DFT results

| Formula | Case | Theory | Remark | Isotropic hyperfine parameter a for ¹¹B [MHz] | Dipolar hyperfine coupling T of ¹¹B (A∥ = a<sub>iso</sub> + 2T) [MHz] |
|---|---|---|---|---|---|
| hexagonal BN | magnesium on the boron site paired with oxygen on the nitrogen site, at the measured lattice, charge +1, spin 1/2, about Cs symmetry, nucleus: B with 3 N at 1.44 to 1.45 Å, 3.76 Å from the atom with the most spin, mean of 2 alike | DFT-HSE06 | in a test radical the isotropic part was over 25% off the all-electron value | 3.54 | 0.81 |